Calculated properties

Q: What does HSE06 give for a silicon-on-aluminum substitution paired with an yttrium-on-aluminum substitution in AlN (ground-state configuration in each charge state) (remark: a charge isn't stable at this strain; not checked against measurements)?
A: The change in defect formation energy at +2% biaxial strain in the (001) plane for charge state 0 is -465 meV.